{"compound": "orthorhombic Y2ZnS4", "space_group": "Pnma", "method": "DD-RSH-CAM with spin-orbit coupling", "calculated E_gap [eV]": 3.9}
{"compound": "rhombohedral BeNi7C32O32", "space_group": "R3", "method": "DD-r²SCANH", "calculated E_gap [eV]": 3.9}
{"compound": "monoclinic CdGaF5", "space_group": "C2/c", "system": "NSP calculation", "method": "r²SCAN", "calculated E_gap [eV]": 4.9}
{"compound": "KAlO2", "space_group": "Fd-3m", "method": "HSE", "calculated E_gap [eV]": 4.6}